DFT results

[PBE] Si7C (P-43m), neutral C self-interstitial, supercell size: 32 atoms: electronic DOS in a window of about ±0.4 eV centered on the Fermi energy = 0.120 states/eV per atom
[PBEsol] Ga2Al5As7 (P1), neutral Ga-on-Al antisite (site 3 of 3), 28-atom cell, μi = μi(pure element): E_form = 0.3 eV